Computed values

At the rev-vdW-DF2 level, a (001) film of Co2Sc3Zr2 (about 15 Å thick (on the ordered crystal's own axes), with Lu for the outermost Sc) shows an electronic density of states near the Fermi level (within about 0.2 eV) of 1.271 states/eV per atom. At the r²SCAN+D3(BJ) level, the (101) facet of tetragonal La6O2Sn3 (I4/mmm, tetragonal) (14.3 Å film) shows an electronic density of states near the Fermi level (within about 0.2 eV) of 0.693 states/eV per atom. According to r²SCAN+rVV10, tetragonal AgIn4Rh5 (P4/mmm, tetragonal) has an electronic density of states near the Fermi level (within about 0.2 eV) of 0.341 states/eV per atom. At the DFT-r2SCAN level, the (110) surface of WIr (P4/mmm) (11.7 Å film) shows an electronic density of states near the Fermi level (within about 0.2 eV) of 0.644 states/eV per atom. At the DFT-PBEsol level, the (110) facet of cubic AlPtRuZn (F-43m, cubic) (17.0 Å film) (remark: doubtful) shows an electronic density of states near the Fermi level (within about 0.2 eV) of 0.514 states/eV per atom. According to DFT-r2SCAN, hexagonal SiSrZn (P6_3/mmc, hexagonal) has an electronic density of states near the Fermi level (within about 0.2 eV) of 0.176 states/eV per atom. At the HISS level, the (100) facet of tetragonal CeCu2Si2 (I4/mmm, tetragonal) (4.0 Å film) (remark: doubtful: the average over energy may be far from the value at the Fermi level itself, and can even change the other way) shows an electronic density of states near the Fermi level (within about 0.2 eV) of 0.822 states/eV per atom. At the DFT-HSE06 level, the (001) facet of triclinic Fe5Mn2 (P-1, triclinic) (12.3 Å film) shows an electronic density of states near the Fermi level (within about 0.2 eV) of 0.336 states/eV per atom and a maximum spin magnetic moment on a single atom of 4.244 μ_B. According to SG4, a (11-20) film of NiAuSnSb (about 10 Å thick (on the ordered crystal's own axes), with Ge for the outermost Sn) has an electronic density of states near the Fermi level (within about 0.2 eV) of 0.535 states/eV per atom. According to DFT-PBEsol, a (100) film of CaIrP (about 8 Å thick (on the ordered crystal's own axes), with Ba for the outermost Ca) has an electronic density of states near the Fermi level (within about 0.2 eV) of 0.477 states/eV per atom, a near-EF spin polarization of 8.38 % and a maximum spin magnetic moment on a single atom of 0.011 μ_B. At the DFT-r2SCAN level, YRhBi2 (P4/nmm) shows an electronic density of states near the Fermi level (within about 0.2 eV) of 0.656 states/eV per atom. At the DFT-HSE06 level, Li3TbBi2 (P-3m1) shows an electronic density of states near the Fermi level (within about 0.2 eV) of 0.029 states/eV per atom, a near-EF spin polarization of 92.04 % and a maximum spin magnetic moment on a single atom of 6.070 μ_B. At the DFT-r2SCAN level, the (100) facet of tetragonal GeRhRuTa (I-4m2, tetragonal) (4.0 Å film) shows an electronic density of states near the Fermi level (within about 0.2 eV) of 0.577 states/eV per atom. At the DFT-PBEsol level, the (100) facet of orthorhombic AuScY2 (Imm2, orthorhombic) (5.4 Å film) shows an electronic density of states near the Fermi level (within about 0.2 eV) of 1.314 states/eV per atom. According to rVV10, the (010) facet of orthorhombic C2NiPu (Amm2, orthorhombic) (6.8 Å film) has an electronic density of states near the Fermi level (within about 0.2 eV) of 1.417 states/eV per atom, a near-EF spin polarization of 68.45 % and a maximum spin magnetic moment on a single atom of 4.610 μ_B. According to DFT-PBEsol, the (001) facet of monoclinic MgO4Ru (P2/c, monoclinic) (10.1 Å film) has an electronic density of states near the Fermi level (within about 0.2 eV) of 0.682 states/eV per atom. At the r²SCAN+SOC level, the (110) facet of tetragonal BaCa2Mg (P4/mmm, tetragonal) (8.3 Å film) shows an electronic density of states near the Fermi level (within about 0.2 eV) of 1.244 states/eV per atom. At the DFT (LDA) level, the (110) facet of tetragonal HfN5Y4 (I4/m, tetragonal) (21.3 Å film) shows an electronic density of states near the Fermi level (within about 0.2 eV) of 0.152 states/eV per atom. At the DFT-PBEsol level, Mg4IrRh3 (R-3m) shows an electronic density of states near the Fermi level (within about 0.2 eV) of 0.773 states/eV per atom, an isotropic shear modulus μ (Hill approximation) of 63.85 GPa, an aggregate Young's modulus Y (VRH) of 165.4 GPa, a C11 of 236.0 GPa, a C12 of 92.60 GPa and a C13 of 75.29 GPa. At the DFT-HSE06 level, hexagonal NPdTi2 (P6_3/mmc, hexagonal) shows an electronic density of states near the Fermi level (within about 0.2 eV) of 0.570 states/eV per atom. According to r²SCAN+D3(BJ), a sheet of HfSeTe (Pm) (2 layers) has an electronic density of states near the Fermi level (within about 0.2 eV) of 0.071 states/eV per atom. According to SCAN+rVV10, VRhNiZn (P4mm) has an electronic density of states near the Fermi level (within about 0.2 eV) of 0.911 states/eV per atom and a mean magnitude of the group velocity on the Fermi surface of 2.981 10⁵ m/s. According to mTASK, tetragonal Ag4CaZn2 (I4/mmm, tetragonal) has an electronic density of states near the Fermi level (within about 0.2 eV) of 0.283 states/eV per atom. At the PBEsol+SOC level, the (001) facet of monoclinic Co6Cu (C2/m, monoclinic) (7.3 Å film) shows an electronic density of states near the Fermi level (within about 0.2 eV) of 1.038 states/eV per atom, a maximum spin magnetic moment on a single atom of 1.796 μ_B and a largest absolute orbital contribution to an atom's magnetic moment of 0.104 μ_B.